Calculated properties

With r2SCAN+rVV10, we obtain for the reaction O-H* + HfCp2Me2 → O-Hf(C5H5)Me2* + CpH (HfCp2Me2 = bis(cyclopentadienyl)dimethylhafnium) at a full inhibitor layer of acetylacetone (enol) (bound by Hacac + OH* → C5H7O2* + H2O; 3.3 per nm²), less one molecule per cell, on amorphous HfO2 with 6.7 OH per nm² (1.19 nm² cell) (remark: not checked against measurements; from a constrained structure, not a true saddle; one patch of a glass that a learned potential made) a transition-state level, with the zero of energy at the separated reactants of 3.50 eV, a barrier height measured from the adsorbed state of 4.12 eV and a change in transition-state energy on inhibition, inhibited minus uninhibited, most favourable site on each surface of 3.53 eV.
With optB88-vdW//r2SCAN+rVV10, we obtain for the reaction MoO2Br2 → MoO2Br* + Br* at a full inhibitor layer of acetylacetone (enol) (bound by Hacac → C5H7O2* + ½ H2; 3.4 per nm²) on bare TiN(100) surface (1.78 nm² surface unit cell) (remark: not checked against measurements; from a constrained structure, not a true saddle; its electronic state is in doubt) a transition-state level, with the zero of energy at the separated reactants of -0.02 eV and a change in transition-state energy on inhibition, inhibited minus uninhibited, most favourable site on each surface of 3.69 eV.
With rev-vdW-DF2//r2SCAN+rVV10, we obtain for the reaction O-H* + MoCl5 → O-MoCl4* + HCl at a full inhibitor layer of benzotriazole (bound by benzotriazole + OH* → C6H4N3* + H2O; 3.6 per nm²), less one molecule per cell, on amorphous Al2O3 with 7.2 OH per nm² (1.11 nm² cell) (remark: not checked against measurements; from a constrained structure, not a true saddle; one patch of a glass that a learned potential made; the slab has a lower form; the true top may be higher) a transition-state level, with the zero of energy at the separated reactants of -0.24 eV, a barrier height measured from the adsorbed state of 1.10 eV and a change in transition-state energy on inhibition, inhibited minus uninhibited, most favourable site on each surface of 0.77 eV.
Calculations on the reaction [C2H3O2]* + Hf(OiPr)4 → OiPr* + [C2H3O2]Hf(OiPr)3 (Hf(OiPr)4 = tetraisopropoxohafnium) at a full inhibitor layer of acetic acid (bound by AcOH + OH* → C2H3O2* + H2O; 3.4 per nm²), less one molecule per cell, on amorphous SiO2 surface with an OH density of 4.1 nm⁻² (1.45 nm² surface unit cell) with optB88-vdW//r2SCAN+rVV10 (remark: not checked against measurements; an unconfirmed saddle; one patch of a glass that a learned potential made; the slab has a lower form) yield a transition-state level, with the zero of energy at the separated reactants of -1.20 eV and a barrier height measured from the adsorbed state of 0.79 eV.
With r2SCAN+rVV10, we obtain for the reaction HfCp(NMe2)3 → Hf(C5H5)(NMe2)2* + NMe2* (HfCp(NMe2)3 = (cyclopentadienyl)tris(dimethylamido)hafnium) at a full inhibitor layer of CF3COOH (bound by CF3COOH → C2O2F3* + ½ H2; 6.3 per nm²) on clean Ru(0001) (1.57 nm² surface unit cell) (remark: not checked against measurements; a surface atom is drawn up, over an unknown barrier; its electronic state is in doubt; the top may be a constrained point on the way into the layer) a transition-state level, with the zero of energy at the separated reactants of 5.72 eV and a change in transition-state energy on inhibition, inhibited minus uninhibited, most favourable site on each surface of 8.21 eV.
With optB88-vdW//r2SCAN+rVV10, we obtain for the reaction O-[C3H9Si]* + HfCl4 → O-HfCl3* + [C3H9Si]Cl at a full inhibitor layer of (dimethylamino)trimethylsilane (bound by SiMe3(NMe2) + H* → SiC3H9* + C2H7N; 2.0 per nm²), less one molecule per cell, on β-Si3N4(0001) with surface group densities of 6.0 nm⁻² (OH) and 6.0 nm⁻² (NH) (1.50 nm² surface unit cell) (remark: not checked against measurements; the slab has a lower form) a transition-state level, with the zero of energy at the separated reactants of 1.55 eV, a barrier height measured from the adsorbed state of 3.45 eV, an energy change of reaction from isolated reactants to adsorbed products of -0.22 eV and a reaction energy from the separated reactants to the separated products of 0.55 eV.
Calculations on the reaction [C7H5O]* + HfCp(NMe2)3 → NMe2* + [C7H5O]Hf(C5H5)(NMe2)2* (HfCp(NMe2)3 = (cyclopentadienyl)tris(dimethylamido)hafnium) at a full inhibitor layer of benzaldehyde (bound by benzaldehyde → C7H5O* + ½ H2; 2.0 per nm²) on bare W(110) (1.48 nm² cell) with rev-vdW-DF2//r2SCAN+rVV10 (remark: not checked against measurements) yield a transition-state level, with the zero of energy at the separated reactants of 1.02 eV, a barrier height measured from the adsorbed state of 1.82 eV and an energy change of reaction from isolated reactants to adsorbed products of -0.84 eV.
With rev-vdW-DF2//r2SCAN+rVV10, we obtain for the reaction AlEt3 → AlEt2* + Et* (AlEt3 = triethylaluminium) at a full inhibitor layer of (dimethylamino)trimethylsilane (bound by SiMe3(NMe2) → SiC5H14N* + ½ H2; 2.0 per nm²), less one molecule per cell, on clean Mo(110) (1.54 nm² surface unit cell) (remark: not checked against measurements) a transition-state level, with the zero of energy at the separated reactants of -1.99 eV, a barrier height measured from the adsorbed state of 0.27 eV, a change in transition-state energy on inhibition, inhibited minus uninhibited, most favourable site on each surface of 0.17 eV and an energy change of reaction from isolated reactants to adsorbed products of -2.63 eV.
With r2SCAN+rVV10, we obtain for the reaction TaCl5 → TaCl4* + Cl* at a full inhibitor layer of aniline (bound by aniline → C6H6N* + ½ H2; 5.4 per nm²) on clean Cu(111) (1.48 nm² surface unit cell) (remark: not checked against measurements; a surface atom is drawn up, over an unknown barrier; from a constrained structure, not a true saddle; its electronic state is in doubt) a transition-state level, with the zero of energy at the separated reactants of 2.20 eV, a barrier height measured from the adsorbed state of 2.59 eV and a change in transition-state energy on inhibition, inhibited minus uninhibited, most favourable site on each surface of 3.61 eV.
Calculations on the reaction O-H* + HfCl4 → O-HfCl3* + HCl at a full inhibitor layer of 3-hexyne (bound by hexyne + H* → C6H11*; 2.7 per nm²) on amorphous TiO2 surface with an OH density of 4.1 nm⁻² (1.46 nm² surface unit cell) with r2SCAN+rVV10 (remark: not checked against measurements; a higher saddle may lie on the way; an unconfirmed saddle; one patch of a glass that a learned potential made) yield a transition-state level, with the zero of energy at the separated reactants of -0.97 eV, a barrier height measured from the adsorbed state of 0.95 eV and a change in transition-state energy on inhibition, inhibited minus uninhibited, most favourable site on each surface of 0.50 eV.
Calculations on the reaction MoCl5 → MoCl4* + Cl* at a full inhibitor layer of aniline (bound by aniline + OH* → C6H6N* + H2O; 2.3 per nm²) on hydroxylated m-ZrO2(-111) with 4.5 bridging OH/nm² (1.33 nm² surface unit cell) with r2SCAN+rVV10 (remark: not checked against measurements; an unconfirmed saddle; other bonds change too) yield a transition-state level, with the zero of energy at the separated reactants of -1.79 eV, a barrier height measured from the adsorbed state of 0.35 eV and a change in transition-state energy on inhibition, inhibited minus uninhibited, most favourable site on each surface of 1.14 eV.
With PBE0-D3(BJ) on r2SCAN+rVV10 geometries, we obtain for the reaction Si-N + H2 → Si-H + H-N of one molecule with one Si-N bond in amorphous hydrogenated silicon carbonitride (a-SiCN:H) containing 39 at.% hydrogen (Si36N22C28H54 model) (for a single Si–N bond of 1.73 Å chosen as representative, the attacked Si having 2 N and 2 C nearest neighbours and the leaving N having 1 H and 2 Si, at 121° and 123° to the bond) (remark: barely checked against measurements; the glass is a bond-switching model; probably about 0.2 eV too low, to judge by coupled cluster on molecules) a TS energy (relative to the isolated molecule and bare glass) of 2.15 eV and an E_TS − E(lowest state of the molecule beside the bond) of 2.23 eV.
Calculations on the reaction Si-O + H2 → Si-H + H-O of one molecule with one Si-O bond in amorphous Si2N2O network (lowest of all such bonds tested) with rev-vdW-DF2 on r2SCAN+rVV10 geometries (remark: barely checked against measurements; a learned potential made the glass; probably about 0.2 eV too low, to judge by coupled cluster on molecules; the attacked bond doesn't fully break) yield a TS energy (relative to the isolated molecule and bare glass) of 1.58 eV.